DFT results

We ran DD-PBE0 on HSE06 geometries on $\mathrm{O_{N}}$–$\mathrm{Sc_{Al}}$ in wurtzite aluminium nitride (charge 0, spin 1/2, about C1 symmetry, nucleus: Al with 3 N at 1.89 to 1.92 Å and 1 O at 1.96 Å, 2.94 Å from the atom with the most spin) and found that its quadrupole coupling eQVzz/h of ²⁷Al is 9.25 MHz and its net spin on the atom (in its Voronoi cell) is 0.190 electrons.
We ran r2SCAN on HSE06 geometries on Bi on Al's site in sapphire (Al2O3) (charge -1, spin 1/2, about C3 symmetry, nucleus: Al with 6 O at 1.91 to 1.93 Å, 3.12 Å from the atom with the most spin) and found that its quadrupole coupling eQVzz/h of ²⁷Al is 1.73 MHz and its net spin on the atom (in its Voronoi cell) is -0.001 electrons.